First-principles data

With PBEsol, we obtain for the (30-34) twin boundary in WC-type MoP (remark: not checked against measurements) a grain boundary energy of 1.448 J m⁻².